Computed values

PBEsol on HSE06 geometries gives K on Ga's site in wurtzite GaN in P63mc (charge -1, spin 1/2, about Cs symmetry, nucleus: Ga with 4 N at 1.93 to 1.96 Å, 1.96 Å from the atom with the most spin) (remark: the isotropic part lacks core polarization) an isotropic ⁶⁹Ga hyperfine coupling a of -59.7 MHz and an axial ⁶⁹Ga hyperfine coupling b (A∥ = a + 2b) of -2.13 MHz.
hybrid DFT (HSE06) predicts that the Cl-Be pair (Cl_O–Be_Ga) in beta-Ga2O3 in C2/m, monoclinic (charge +1, spin 1/2, on the Ga site with 4 O at a mean 1.84 Å and the O site with 3 Ga at a mean 1.91 Å, about C1 symmetry, nucleus: Ga with 4 O at 1.82 to 1.94 Å, 1.94 Å from the atom with the most spin) (remark: the isotropic part lacks core polarization) has an isotropic ⁶⁹Ga hyperfine coupling a of -57.9 MHz and an axial ⁶⁹Ga hyperfine coupling b (A∥ = a + 2b) of 1.01 MHz.
PBEsol on HSE06 geometries gives an oxygen divacancy (V_O–V_O) in InGaZnO4 in P2/m, monoclinic (Ga and Zn ordered in rows, charge +1, spin 1/2, on the O site with 3 In and 1 Zn at a mean 2.12 Å and the O site with 3 In and 1 Zn at a mean 2.12 Å, about C2h symmetry, nucleus: Ga with 5 O at 1.88 to 2.15 Å, 3.62 Å from the atom with the most spin, mean of 4 alike) (remark: this charge is never the stable one; the isotropic part lacks core polarization) an isotropic ⁶⁹Ga hyperfine coupling a of 48.2 MHz and an axial ⁶⁹Ga hyperfine coupling b (A∥ = a + 2b) of 0.12 MHz.
r2SCAN on HSE06 geometries predicts that the vacancy-S pair (V_Ga–S_As) in zinc-blende GaAs (charge 0, spin 1, about Cs symmetry, nucleus: Ga with 4 As at 2.44 to 2.47 Å, 2.44 Å from the atom with the most spin, mean of 2 alike) (remark: the ground state is unsure; the isotropic part lacks core polarization; in a test radical the isotropic part was over 25% off the all-electron value) has an isotropic ⁶⁹Ga hyperfine coupling a of -19.6 MHz and an axial ⁶⁹Ga hyperfine coupling b (A∥ = a + 2b) of 1.74 MHz.